Calculated properties

FeF4 [Cmmm, No. 65], uniaxial ε_[100] = +1.5%, ε⊥ = 0
functional: PBEsol+DMFT
remark: not the ground state
largest lasting moment of a d shell in the paramagnet: 3.883 μB
largest instantaneous moment of a d shell: 3.980 μB

Cd2Ni3Si [R-3m, No. 166]
functional: PBEsol+DMFT
largest lasting moment of a d shell in the paramagnet: 0.055 μB
largest instantaneous moment of a d shell: 0.939 μB
mass enhancement of the quasiparticles: 1.284

Zr2VGaN [Cmc21]
functional: PBEsol+DMFT
largest lasting moment of a d shell in the paramagnet: 0.467 μB
largest instantaneous moment of a d shell: 1.952 μB
mass enhancement of the quasiparticles: 1.371

Li3RhO4 [Cmmm, No. 65], biaxially strained by +2% in the (010) plane, cell otherwise fixed
functional: PBEsol+DMFT
largest lasting moment of a d shell in the paramagnet: 1.176 μB
largest instantaneous moment of a d shell: 1.741 μB

LiMoCl6 [R-3]
functional: PBEsol+DMFT
largest lasting moment of a d shell in the paramagnet: 0.863 μB
largest instantaneous moment of a d shell: 1.828 μB
mass enhancement of the quasiparticles: 1.669

RuNiCuGa [F-43m]
functional: PBEsol+DMFT
largest lasting moment of a d shell in the paramagnet: 0.236 μB
largest instantaneous moment of a d shell: 1.463 μB
mass enhancement of the quasiparticles: 1.333

TiAgIn [F-43m]
functional: PBEsol+DMFT
largest lasting moment of a d shell in the paramagnet: 0.076 μB
largest instantaneous moment of a d shell: 1.701 μB

ZrV2O [Cmmm, No. 65]
functional: PBEsol+DMFT
largest lasting moment of a d shell in the paramagnet: 0.428 μB
largest instantaneous moment of a d shell: 1.924 μB
mass enhancement of the quasiparticles: 1.410

TiVCo2P2 [P-4m2, No. 115]
functional: PBEsol+DMFT
largest lasting moment of a d shell in the paramagnet: 0.706 μB
largest instantaneous moment of a d shell: 1.930 μB
mass enhancement of the quasiparticles: 1.398

Mn2GaGe [Fm-3m, No. 225]
functional: PBEsol+DMFT
largest lasting moment of a d shell in the paramagnet: 2.918 μB
largest instantaneous moment of a d shell: 3.223 μB

ScRuGa [Imma]
functional: PBEsol+DMFT
largest lasting moment of a d shell in the paramagnet: 0.140 μB
largest instantaneous moment of a d shell: 1.492 μB
mass enhancement of the quasiparticles: 1.139

ordered TiS0.5Se0.5Te [Pm, No. 6], in the unit cell of Hf2SSeTe2
functional: PBEsol+DMFT
largest lasting moment of a d shell in the paramagnet: 0.093 μB
largest instantaneous moment of a d shell: 1.477 μB
mass enhancement of the quasiparticles: 1.163

NaRhTe2 [R-3m, No. 166]
functional: PBEsol+DMFT
largest lasting moment of a d shell in the paramagnet: 0.000 μB
largest instantaneous moment of a d shell: 1.132 μB

Nb6CN5 [Amm2, No. 38]
functional: PBEsol+DMFT
largest lasting moment of a d shell in the paramagnet: 0.000 μB
largest instantaneous moment of a d shell: 1.632 μB
mass enhancement of the quasiparticles: 1.065

Ti4C2GeZn [P-6m2, No. 187]
functional: PBEsol+DMFT
largest lasting moment of a d shell in the paramagnet: 0.086 μB
largest instantaneous moment of a d shell: 1.567 μB
mass enhancement of the quasiparticles: 1.112

RbCoSe2 [I-4m2, No. 119]
functional: PBEsol+DMFT
largest lasting moment of a d shell in the paramagnet: 0.438 μB
largest instantaneous moment of a d shell: 1.563 μB
mass enhancement of the quasiparticles: 1.421